First-principles data

DFT-r2SCAN predicts that cubic Cd3ZnSe4 in P-43m has an enthalpy of formation of -0.78 eV/atom.
DFT-PBEsol gives orthorhombic Ni4Nb2O9 in Pbcn a calculated band gap of 0.53 eV.
the study of doping limits (r2SCAN, against HSE06's band edges) predicts that B3 aluminium antimonide has a Fermi-level limit for hole doping, measured upward from the top of the valence band of -0.58 eV, a depth of the n-type pinning level below the bottom of the conduction band of -0.04 eV and a lower of the n-type and p-type doping limits of -0.58 eV.
r2SCAN+D4 predicts that TaWTe4 in Pmn21 has an average volume per atom of 26.3 Å^3/atom.
r2SCAN+rVV10 predicts that orthorhombic Nd3Ir in Pnma has an enthalpy of formation of -0.48 eV/atom.
DFT-r2SCAN gives Li2CuP in P63/mmc a mass per unit volume of 3.37 g/cm3, an energy above the lowest-energy combination of other phases of -56 meV per atom, an atomization energy per atom of 3.24 eV/atom and a DOS at the Fermi level of 0.09 per eV per atom.
r2SCAN+rVV10 gives a neutral boron vacancy in tetragonal CdAlBO4 in I-4 (in the boron-rich limit) an energy of formation of 11.23 eV.
r2SCAN+rVV10 gives the (201) tetragonal Zr3Si2 surface in P4/mbm a surface energy σ of 2.18 J/m^2.
DFT-HSE06 predicts that MgZn2N2 in P-3m1 has a calculated band gap of 1.45 eV.
DFT-HSE06 predicts that monoclinic Cu2ZnSiSeS3 in Pc has a calculated minimum vertical gap between the valence and conduction bands of 2.75 eV and a calculated band-gap energy (incl. SOC) of 2.74 eV.
DFT-HSE06 predicts that cubic Cd15BeO16 in Im-3m (NM calculation) has a mass per unit volume of 8.02 g/cm3.
DFT-r2SCAN predicts that monoclinic Zn2Al2S5 in P21 has a mass per unit volume of 3.07 g/cm3, an energy above the lowest-energy combination of other phases of 15 meV per atom and an atomization energy per atom of 3.90 eV/atom.
r2SCAN, against HSE06's band edges gives interstitial Cu in AgZn3InS5 in P1 a donor depth below Ec of 0.10 eV, an EA − EV of 2.30 eV and a deepest defect level measured from the nearest band edge of 0.10 eV.
DFT-r2SCAN gives tetragonal Cu8Sn in I4/mmm an elastic shear modulus of 43 GPa and a tensile modulus of 117 GPa.
DFT-r2SCAN gives Pr4Mg3Rh2 in P2/m (remark: −0.04 eV and +0.21 eV on other faces) a r2SCAN Ead(CH3) of 0.29 eV.
DFT-PBEsol gives rhombohedral La6WO12 in R-3 a bulk modulus B0 of 133 GPa.
r2SCAN+rVV10 gives icosahedral boron arsenide (B6As) a minimum optical phonon frequency at q = 0 of 238 cm⁻¹ and a top of the phonon spectrum at Γ with the LO–TO correction applied of 1026 cm⁻¹.
DFT-r2SCAN predicts that Cs2LiNbO4 in Cmc21 has an elastic shear modulus of 9 GPa and a tensile modulus of 24 GPa.
DFT-r2SCAN predicts that the (100) orthorhombic Sm3InS6 surface in Pnnm has a surface energy σ of 0.75 J/m^2.
DFT-r2SCAN gives Ni6SiS2 in I4mm an enthalpy of formation of -0.40 eV/atom.
the study of doping limits (r2SCAN, against HSE06's band edges) predicts that Ba3Sr3Sb2N2 in R-3m has a Fermi-level limit for hole doping, measured upward from the top of the valence band of 0.48 eV and a depth of the n-type pinning level below the bottom of the conduction band of -0.50 eV.
r2SCAN+U with 3 eV on Cr predicts that inverse trirutile Cr2WO6 in P42/mnm (u: Cr 3) has a η_OER of 0.51 V, a ΔG_O* − ΔG_OH* of 1.74 eV and an OH adsorption free energy of 1.49 eV.
DFT-r2SCAN predicts that the (101) surface of YMgSn2 in I-42m has an electron work function of 3.87 eV.
r2SCAN+rVV10 gives Lu5NiPb3 in P-62m a mass per unit volume of 11.70 g/cm3, an atomization energy per atom of 4.70 eV/atom and a DOS at the Fermi level of 0.647 per eV per atom.